Au2Ag3Cu2 in No. 65, (110) surface, 12.0 Å thick by r2SCAN+SOC → work function 4.43 eV
RhNi3 in No. 221, (111) surface, 8.2 Å thick by HSEsol → magnetic moment 0.96 μB per atom
BeZnS2 in Pna21, Cu substituting for Zn, 1 in 8 by DFT (r2SCAN) → calculated widest gap near the Fermi level 3.533 eV, calculated gap between filled and empty levels 0.000 eV
Sn3Ge3Si8 in No. 1 by SG4 → density of states within about 0.4 eV of the Fermi level 0.081 states/eV per atom
ordered In0.2Ga0.8As in No. 8, neutral As vacancy (VAs) (site 3 of 5), 30-atom supercell, referenced to the pure elements by optB88-vdW (remark: doubtful: it includes the strain energy of another functional's geometry) → formation energy 2.49 eV
TaNbC in No. 156, (11-20) surface, 4.7 Å thick by DFT (PBEsol) → surface energy 3.49 J/m²
Fe5Pd in No. 10 by DFT (r2SCAN) → bulk modulus 173 GPa
Cs2SrMgBi2 in No. 115, substitutional Ag impurity at the Mg site (AgMg), 1 out of 4 by DFT (LDA) (remark: doubtful) → net spin moment of the cell 0.007 μB, largest spin moment on one atom 0.001 μB
Y5CuGa4 in No. 123, (101) surface, 3.4 Å thick by DFT (r2SCAN) → surface energy 1.34 J/m²
B-V2O5 by B3PW91 → calculated widest gap near the Fermi level 2.977 eV, calculated gap between filled and empty levels 2.977 eV; vs measured: V2O5 (Pmmn): band gap 2.1 eV
Ta3W3Mo2 in No. 38, neutral Mo antisite on the Ta site (MoTa) (next to 2 Mo, 2 Ta and 4 W), 32-atom simulation cell by hybrid DFT (HSE06) → density of states within about 0.4 eV of the Fermi level 0.460 states/eV per atom
LaPdSn2 in No. 63, (100) surface, 4.5 Å thick by HISS (remark: doubtful: it includes the strain energy of another functional's geometry) → surface energy 0.95 J/m²